DFT results

According to ωB97X-D3(BJ), the product complex of the gas-phase ligand exchange Ti(N(CH3)2)2Cl2 + Al(CH3)3 → Ti(N(CH3)2)(CH3)Cl2 + Al(N(CH3)2)(CH3)2 (multiplicity: singlet) has an aluminum–nitrogen distance for the bond that the reaction forms of 1.94 angstrom and a Mayer bond order of the Al–N bond formed in the reaction of 0.56.

At the B3LYP-D4/C-PCM level, the first transition state in the aqueous cleavage of the Al-N bond of AlF2(H2O)-NHAl(OH)2(H2O) (a cluster model of AlN) by H2O2 (keeping its O-O bond) (3 further explicit waters, etchant at 1 mol/L, a path on which the metal first binds the new group; at this point: Al-O forms) shows a length of the Al–N bond to the leaving group of 1.907 angstrom, an unsigned wavenumber of the imaginary mode of 90 cm^-1, an Al···O distance for the bond being formed of 2.597 angstrom and a forming bond–leaving group bond angle of 79 degrees.

At the B3LYP-D4/C-PCM level, the first transition state for cleavage of the Al–N bond in the AlN cluster model Al(OH)F(H2O)-NHAl(OH)2(H2O) by HF2⁻ in aqueous solution (3 further explicit waters, etchant at 1 mol/L, a path on which the metal first binds the new group; at this point: Al-F forms and H transfer) shows a length of the Al–N bond to the leaving group of 1.918 angstrom, an unsigned wavenumber of the imaginary mode of 73 cm^-1, an Al···F distance for the bond being formed of 2.605 angstrom and a forming bond–leaving group bond angle of 77 degrees.